PBEsol predicts that Cd substituting for Y in delafossite YCuO2 (R-3m) (1 in 7) has a total spin magnetic moment of the cell of 1 μB and a largest local magnetic moment (spin contribution) of 0.103 μB.
HISS+SOC gives In_Al in HfTi2Al4 (I4/mmm) (site fraction 1/16) an electronic density of states near the Fermi level (within about 0.4 eV) of 0.449 states/eV per atom.
LDA predicts that BiTeSe4 (P-1) has a volume of 26.2 Å³ per atom.
LDA predicts that Vac_Si[0] (site 2 of 2) in NpSi3 (P4/mmm) (32 atoms per supercell) has an electronic density of states near the Fermi level (within about 0.4 eV) of 1.278 states/eV per atom, a spin polarisation near the Fermi level of 1.30 % and a largest local magnetic moment (spin contribution) of 2.137 μB.
AM05 predicts that a 2D form of ZrSnSe4 has an electron affinity of 5.49 eV.
PBEsol+DMFT predicts that Ru2AgCu3 (Pm) has a largest paramagnetic-state d-shell local moment at long times of 0.452 μB, a largest equal-time local magnetic moment of any d shell of 1.580 μB and a ratio of the quasiparticle effective mass to the band mass of 1.372.
PBEsol predicts that Rh substituting for Ag in AgAlO2 (Pna21) (1 in 8) has a total spin magnetic moment of the cell of 1.926 μB and a largest local magnetic moment (spin contribution) of 1.120 μB.
LDA gives Vac_Sn[0] (3-fold site) in Sn2OF2 (C2/m) (relative to the pure elements, supercell of 30 atoms) (remark: doubtful: it includes the strain energy of another functional's geometry) a formation energy E_f of 3.20 eV.
HSE06 predicts that the (001) surface plane of Mn4Al3 (I4/mmm) (film 10.4 angstroms in thickness) has a calculated band gap of 0.00 eV.
PBEsol predicts that RhPt4 (I4/m) has a formation energy per atom of -0.01 eV/atom.
vdW-DF2 gives Ca4PdIn (C2/c) (remark: doubtful: it includes the strain energy of another functional's geometry) a formation energy per atom of -0.53 eV/atom.
PBEsol gives Vac_Mg[0] in RbKMg2Bi2 (P4mm) (24 atoms per supercell) (remark: doubtful) a total spin magnetic moment of the cell of 0.222 μB and a largest local magnetic moment (spin contribution) of 0.029 μB.